Calculated properties

At the rev-vdW-DF2 level, subsurface interstitial O under the Pd(111) surface (the most weakly bound atom of an adsorbed layer of 5.0 O atoms/nm² (3 per cell), with the others left on the surface, most stable site 2.15 to 4.3 Å deep) (remark: this method missed its lab check on pure metals) shows an energy referenced to oxygen adsorbed on the surface of 1.79 eV.
According to rev-vdW-DF2, a subsurface O interstitial at the Ir(211) stepped surface (O coverage 5.5 atoms/nm² (4 per cell), most weakly bound atom at its most stable subsurface site within 2.15 Å of the surface, the rest staying adsorbed) (remark: this method missed its lab check on pure metals) has an energy referenced to oxygen adsorbed on the surface of 2.08 eV.
At the BEEF-vdW on rescaled rev-vdW-DF2 geometries level, subsurface interstitial O under the Si-terminated hexagonal MoSi2(10-11) surface (O coverage 5.6 atoms/nm² (4 per cell), most weakly bound atom at its most stable subsurface site within 2.15 Å of the surface, the rest staying adsorbed) (remark: the same calculation in rev-vdW-DF2 missed its lab check on pure metals) shows an energy referenced to oxygen adsorbed on the surface of 2.04 eV.
At the RPBE on rescaled rev-vdW-DF2 geometries level, O absorbed interstitially just under the (111) surface of Pt (least strongly bound atom of the O adlayer (14.8 nm⁻², 7 per cell), lowest-energy site at a depth of 2.15 to 4.3 Å, other adatoms remaining on the surface) (remark: the same calculation in rev-vdW-DF2 missed its lab check on pure metals; metastable, as a structure with a displaced host atom lies lower; reference state: metastable, as a structure with a displaced host atom lies over 1 eV lower) shows an energy referenced to oxygen adsorbed on the surface of 0.21 eV.
According to RPBE on rescaled rev-vdW-DF2 geometries, subsurface oxygen occupying an interstitial position in Si-terminated ZrSi2(021) (axes c < a < b, the most weakly bound atom of an adsorbed layer of 9.8 O atoms/nm² (6 per cell), with the others left on the surface, most stable site up to 2.58 Å deep) (remark: the same calculation in rev-vdW-DF2 missed its lab check on pure metals; metastable, as a structure with a displaced host atom lies lower) has an energy referenced to oxygen adsorbed on the surface of 0.67 eV.